According to GAM, RbTlSc2Te4 (P-6m2) has an elastic Debye temperature θD of 170.0 K. At the PBEsol level, Ag1 Co1 Cu1 Ni1 (Pmm2) shows an elastic Debye temperature θD of 351.8 K. At the SG4 level, BiSbO4 (Cmmm) shows an elastic Debye temperature θD of 384.8 K. At the PBEsol level, Pb2Sn3O8 (C2/m) (on the lattice of Ca2Sn3O8) shows an elastic Debye temperature θD of 243.8 K. At the PBEsol level, Al6 Nb1 Ti1 (Cmmm) shows an elastic Debye temperature θD of 660.6 K. At the PET-MAD-S 1.6 (machine-learned potential) level, Ga2AlN2P (Imm2) shows an elastic Debye temperature θD of 584.8 K. At the PBEsol level, C6H28N6S6Pb2 (P-1) shows an elastic Debye temperature θD of 225.7 K. Experimentally, Pt (Fm-3m) has a Debye temperature of 233 K (calorimetric, low temperature). At the PBEsol level, platinum (R-3m) shows an elastic Debye temperature θD of 227.0 K. At the PBEsol level, As1 Rb2 Tl1 (Amm2) (on the lattice of Cs2TlAs) shows an elastic Debye temperature θD of 108.6 K. At the PBEsol level, Cs2 Lu1 S4 Sc1 (R-3m) shows an elastic Debye temperature θD of 277.3 K. According to r²SCAN, Ge4 Ni4 Y3 (Immm) has an elastic Debye temperature θD of 427.8 K. According to PBEsol, Cl6 Cs1 Ir1 Mg1 (P312) has an elastic Debye temperature θD of 168.4 K. According to r²SCAN, CrVO4-type gallium phosphate (on the lattice of AlPO4) has an elastic Debye temperature θD of 718.6 K. According to PBEsol, manganese disilicide (P4/mmm) has an elastic Debye temperature θD of 653.3 K. At the PBEsol level, MgCd3Zn2S6 (P3m1) shows an elastic Debye temperature θD of 260.1 K. At the PBEsol level, Gd1 O2 (C2/m) shows an elastic Debye temperature θD of 375.9 K. At the PBEsol level, Cd1 Cs4 Sn2 Zn1 (C2/m) shows an elastic Debye temperature θD of 98.99 K and a hole effective mass (harmonic mean over directions) of 0.564 m_0. According to MACE-MPA-0 (machine-learned potential), Al3 As1 In1 Sb3 (Amm2) has an elastic Debye temperature θD of 249.1 K. According to PET-OMat-S (machine-learned potential), AlGa3AsSb3 (P3m1) has an elastic Debye temperature θD of 260.2 K. According to LDA, F2 Nb1 O1 (P4/mmm) has an elastic Debye temperature θD of 511.1 K. According to PBEsol, Ba1 Nb1 Sb2 (R-3m) has an elastic Debye temperature θD of 223.3 K. At the HSE06 level, As1 Bi1 Zr2 (R-3m) shows an elastic Debye temperature θD of 291.3 K. According to r²SCAN, MoPdTe4 (P21/c) has an elastic Debye temperature θD of 280.1 K. According to PBEsol, Ir1 K1 S2 (R-3m) has an elastic Debye temperature θD of 323.7 K.